compound  symmetry  system  method  remark  result  observed
V2Ir  Fd-3m  -  GGA-PBEsol  -  enthalpy of formation -0.32 eV atom⁻¹  -
Bi2O3  #160  -  DFT-LDA  -  computed min. direct gap 2.678 eV  Bi2O3 (β, tetragonal, P-421c): band gap = 2.58 eV
Mn2O7V2  #15  -  r²SCAN  -  mean bond length between the Mn site and its 5 nearest neighbours 2.065 angstrom  -
ordered Sc0.2In0.4Al0.4N  #160  -  GGA-PBEsol  -  cell volume per atom 13.2 Å³ per atom  -
TaSn2  Fddd  -  r²SCAN  -  electronic density of states near the Fermi level (within about 0.4 eV) 0.474 states/eV per atom; modulus of rigidity (Hill average) 54.32 GPa; isotropic Young's modulus in the Voigt–Reuss–Hill (VRH) scheme 140.2 GPa; Poisson's ratio νH in the Hill approximation 0.291; polycrystalline P-wave velocity 4.215 km s⁻¹; polycrystalline transverse sound velocity 2.290 km s⁻¹  -
ordered InSe0.5S0.5  #10  -  GGA-PBEsol  -  minimum optical phonon frequency ω_min at the Γ point (imaginary modes negative) 37.35 cm⁻¹  -
Ge4SSe4Sr  #71  -  GGA-PBEsol  -  computed band gap Eg 0.43 eV  -
B2CaF8  #164  (0001) biaxial strain, ε = -0.8%  HSE  -  computed min. direct gap 10.41 eV  -
Nb3W2Mo4  P-3m1  -  r2SCAN-L  doubtful  electronic density of states near the Fermi level (within about 0.2 eV) 0.543 states/eV per atom  -
Fe2HfPd9  #123  (110) biaxial strain, ε = -1%  GGA-PBEsol  -  lattice parameter a 3.879 angstrom; cell parameter along the c axis 11.48 angstrom; density 12.00 g/cm³; ⟨dNN⟩ 2.695 angstrom; shortest Fe–neighbor distance in the first coordination shell 2.680 angstrom; longest Fe–neighbour distance in the first coordination sphere 2.769 angstrom  -
B4Zr5  #166  cell parameters taken from Zr5C4  DFT-LDA  -  electronic density of states near the Fermi level (within about 0.2 eV) 0.645 states/eV per atom  -
B2CoFe  #38  (100) biaxial strain, ε = +3%  optB86b-vdW  -  magnetization M 0.23 μ_B/atom  -
CaHfN2  #166  P2/m site ordering  r²SCAN  -  lattice parameter a 3.373 angstrom; cell parameter along the c axis 16.12 angstrom; density 7.894 g/cm³; ⟨dNN⟩ 2.293 angstrom  -
TaMn2Ga  Fm-3m  -  r2SCAN+rVV10  -  magnetization M 1.22 μ_B/atom  -
Ni3Ru  #221  cell parameters taken from RuPd3  LDA (VWN)  -  electronic density of states near the Fermi level (within about 0.2 eV) 1.706 states/eV per atom; ⟨vF⟩ 1.997 10⁵ m/s; spin polarization near EF -49.01 %; maximum local spin moment 1.538 Bohr magnetons  -
CdI2-type Se2Sn  -  (10-10) biaxial strain, ε = +1.5%  MS-PBEl  -  orientationally averaged effective hole mass (harmonic average) 0.462 m_0  -
NiO3Ti  #146  -  SevenNet-0 (machine-learned potential)  -  θD from the mean sound velocity 520.1 K  -
CoGe2NiTi2  #26  cell parameters taken from Ti2CoIrGe2  r²SCAN  -  θD from the mean sound velocity 448.4 K  -
SZn  #156  -  mBJ  -  computed min. direct gap 3.666 eV  SZn (sphalerite, F-43m): band gap = 3.6 eV
HfRh4Cu2Si  P4/mmm  -  r²SCAN  -  electronic density of states near the Fermi level (within about 0.2 eV) 0.517 states/eV per atom; modulus of rigidity (Hill average) 78.24 GPa; isotropic Young's modulus in the Voigt–Reuss–Hill (VRH) scheme 210.1 GPa; C11 327.0 GPa; C12 135.7 GPa; C13 203.3 GPa  -
PtAg  Fd-3m  -  GGA-PBEsol  -  computed band gap Eg 0.00 eV  -
Fe2Ni2Pt3  #8  (010) biaxial strain, ε = -1%  EAM (force field)  -  strain energy per atom 1.843 meV/atom; average in-plane stress (tensile positive) -2.393 GPa  -
AgAl2S4  #111  -  r²SCAN  -  B0 46 GPa  -
In4NiPd  #123  -  GGA-PBEsol  -  cell volume per atom 20.3 Å³ per atom  -